DFT results

compound & case & theory & result \\
\hline
NaCl-type AlN with calcium substituting for 6.25% of the cations and charge-balancing vacancies at 2.08% of the nitrogen positions & fully relaxed, single Al$_{45}$Ca$_{3}$N$_{47}$ SQS & r2SCAN+rVV10 & mean Bader charge of Al 2.53 e; mean Bader charge of Ca 1.37 e; mean Bader charge of N -2.51 e \\
rock salt AlN with C on 4.17% of the anion sites and O on 4.17% of the anion sites & relaxed lattice, Al$_{48}$C$_{2}$N$_{44}$O$_{2}$ simulation cell & r2SCAN+rVV10 & mean Bader charge of Al 2.54 e; mean Bader charge of N -2.55 e; mean Bader charge of O -1.81 e; mean Bader charge of C -3.20 e \\